Simulation summary

## amorphous Ga-Zn oxide (Ga:Zn = 5:1), Ga atom (with a share of the trapped electrons; neighbours O at 1.85, 1.91 and 1.97 Å; nearest metal Ga at 2.40 Å; 1.56 Å from the defect) at an O vacancy with one H 2.2 Å away (charge -1; as H on metal; the missing O was bonded to 2 Ga and 1 Zn; the metals nearest to the vacant site are Ga at 1.4 Å, Ga at 1.6 Å, Zn at 2.4 Å, Ga at 2.7 Å and Zn at 3.1 Å)
r2SCAN ΔSCF results
remark: not checked against measurements; a learned potential made the glass; metals trap two of the electrons; without the cell's charged background, about 0.2 eV higher per unit of positive charge
core-electron binding energy shift ΔCEBE of Ga 2p from the Ga mean in the defect-free film: -0.51 eV

## H2O adsorbed on the Ir(211) surface with 1.6 preadsorbed Cp ligands per nm², in-plane cell area 1.82 nm²
RPBE//rev-vdW-DF2 results
remark: the same calculation in rev-vdW-DF2 missed its lab check on clean surfaces
ΔE_ads (negative for stable adsorption): -0.17 eV

## Al(C2H5)2Cl adsorbed on Al/Cu-terminated θ-CuAl2(101)
detailed balance with unit sticking on optB88-vdW//rev-vdW-DF2 results
remark: the same calculation in rev-vdW-DF2 missed its lab check on binding energies
log10(k_des/s⁻¹) at 200 °C: 1.5
log10(k_des/s⁻¹) at 300 °C: 4.2
log10(k_des/s⁻¹) at 400 °C: 6.1

## gas-phase protolysis Pt(CH3)2(cod) + (CH3)2NNH2 → Pt(CH3N(CH3)NH)(CH3)(cod) + CH4, cod: 1,5-cyclooctadiene
transition-state theory with Eckart tunneling on PW6B95-D3(BJ)//ωB97X-D3(BJ) results
remark: the same calculation in ωB97M-V missed its lab check on rates
common logarithm of the high-pressure limiting rate coefficient in cm³ molecule⁻¹ s⁻¹ at 100 °C: -35.3
common logarithm of the high-pressure limiting rate coefficient in cm³ molecule⁻¹ s⁻¹ at 200 °C: -31.5
common logarithm of the high-pressure limiting rate coefficient in cm³ molecule⁻¹ s⁻¹ at 300 °C: -28.9
common logarithm of the high-pressure limiting rate coefficient in cm³ molecule⁻¹ s⁻¹ at 400 °C: -27.0

## inward diffusion of B at the ferromagnetic Ni(111) surface, 2.1 B atoms/nm², from its most stable site on the surface to that up to 2.15 Å deep
rev-vdW-DF2 + harmonic transition-state theory results
remark: not checked against measurements
log₁₀ rate constant (s⁻¹) at 200 °C: 3.2
log₁₀ rate constant (s⁻¹) at 300 °C: 4.9
log₁₀ rate constant (s⁻¹) at 400 °C: 6.1

## amorphous indium gallium zinc oxide with an atomic ratio of In:Ga:Zn = 1:3:6, Ga atom (bonded to 4 O; 3.09 Å from the defect) at an O vacancy with one H 3.7 Å away (charge -1; as H on metal; the missing O was bonded to 1 Ga and 3 Zn; the metals nearest to the vacant site are Ga at 1.3 Å, Ga at 1.7 Å, Zn at 2.3 Å, Zn at 3.3 Å and Zn at 3.4 Å)
LAK on r2SCAN geometries results
remark: such values missed their lab check; a learned potential made the glass; metals trap two of the electrons, and in HSE06 such forms are almost never as stable as charge +1
⁷¹Ga C_Q: -19.4 MHz

## bare alpha-quartz SiO2(0001) capped by Si–O–Si bridges, one impact of a neutral 25 eV Ne atom, incident along the normal, aimed at a point 0.1 Å from the highest Si atom, on a line that passes 1.57 Å from O at the top and 1.51 Å from O 0.1 Å below the top, slab at 0 K, at the moment of the greatest force on the projectile
RPBE on r2SCAN geometries results
remark: not checked against measurements; one trajectory, not a mean
potential energy V (zero for the slab at rest with the projectile far away): 19.41 eV

## hydroxylated α-Al2O3(0001), with 15.3 bridging OH per nm², band of the bend of OH bonded to two Al (the 2nd highest in wavenumber of 3 such; one mode per cell) at the reacting site after the step O-H* + O-Hf(OH)3* → (O)2Hf(OH)2* + H2O (earlier: HfCl4 binds at O-H and loses Cl as HCl, then H2O replaces the grafted group's Cl with OH, releasing HCl (three times)), 1.4 nm² cell
PBEsol results
remark: not checked against measurements; the product may have lower forms
integrated IR absorption intensity per cell, polarised along the surface normal: 1.0 km/mol

## reaction [MoO2(C2O4)(OH)(H2O)]⁻ + C2H2O4 ⇌ [MoO2(C2H2O4)(C2O4)(OH)]⁻ + H2O in aqueous solution, ligand, in any protonation state: oxalate
LC-ωPBE-D3(BJ)/SMD//B3LYP-D4 with no outer waters results
remark: not checked against measurements, and ωB97M-V/SMD's mean absolute error on binding constants is 9.3 log units
log K at 25 °C: -1.8

## amorphous indium gallium zinc oxide with an atomic ratio of In:Ga:Zn = 5:1:6, O atom (bonded to 4 In; 2.67 Å from the defect) at an O vacancy holding one H (charge -1; as H on metal; the missing O was bonded to 2 In and 2 Zn; nearest metals Zn at 2.0 Å, In at 2.0 Å, Zn at 2.2 Å, In at 2.4 Å and Zn at 3.1 Å)
HSE06 on r2SCAN geometries results
remark: such values missed their lab check; a learned potential made the glass; it may ionize in a larger cell; metals trap two of the electrons, and in HSE06 such forms are almost never as stable as charge +1
nuclear quadrupole coupling constant C_Q of ¹⁷O: -2.27 MHz

## amorphous indium gallium zinc oxide with an atomic ratio of In:Ga:Zn = 1:1:4, O atom (bonded to 1 Ga and 2 Zn at 1.85 to 1.93 Å), quenched, defect-free, sample ID 5
r2SCAN with semicore states results
remark: such values missed their lab check; a learned potential made the glass
nuclear quadrupole coupling constant C_Q of ¹⁷O: 4.19 MHz

## Mo(110) with no preadsorbed species, band of the O-C stretch of CH3 bonded to O (one mode per cell) at the reacting site before the step OMe* → O* + CH3* (earlier: OMe is adsorbed alone), in-plane cell area of 1.1 nm²
PBEsol results
remark: not checked against measurements
integrated IR absorption intensity per cell, polarised along the surface normal: 41 km/mol

## monoclinic HfO2 (space group P21/c), Mg on Hf's site next to Mg on Hf's site, in its lowest form at each charge
DD-r2SCAN results
remark: not checked against measurements
Ω_rel for q = -2 with EF at the valence-band maximum: 1.9 Å^3
defect relaxation volume in charge state -2 at EF = E_CBM: -0.6 Å^3
sensitivity of the defect formation energy to biaxial tensile strain in the (001) plane, charge state -2, electron chemical potential at the VBM: -21 meV/%
rate of change of formation energy with axial tensile strain, stress applied along [100] only, charge -2, electron chemical potential at the valence band maximum: -113 meV/%

## H-covered Ge(111) with one adatom bound to each topmost Ge, etch step (*Ge)GeBr3 → *GeBr + GeBr2(g) (GeBr2 leaving), simulation cell of 1.25 nm²
HSE06-D3(BJ)//r2SCAN+rVV10 results
remark: r2SCAN+rVV10 missed its lab check on desorption
net energy change of the reaction ending in isolated products: 1.27 eV

## substrate-free ultrathin film of anatase-type TiO2 (parent space group I41/amd, (101) orientation, 6 cation layers), bare 2×1 supercell of 39 Å² with 2 Y substituting for Ti and 1 O vacancy, dopants in cation layer 2 from the surface
PBEsol on r2SCAN+rVV10 geometries results
remark: not checked against measurements
solution energy (taking up bixbyite Y2O3 and giving off rutile TiO2): 0.843 eV per Y
change in E_vac(dopant side) − E_vac(far side) due to doping: -0.43 eV

## Mg/Ti co-substituted AlN in the layered hexagonal phase, kept flat, with cation-site fractions of 16.7% and 16.7%, respectively, epitaxially strained to the (0001) plane of the wurtzite phase at +1% biaxial strain, single Al32Mg8Ti8N48 SQS
r2SCAN+rVV10 results
mean atomic charge of Al from Bader analysis: 2.52 e
mean atomic charge of Mg from Bader analysis: 1.70 e
mean atomic charge of Ti from Bader analysis: 2.04 e
mean atomic charge of N from Bader analysis: -2.31 e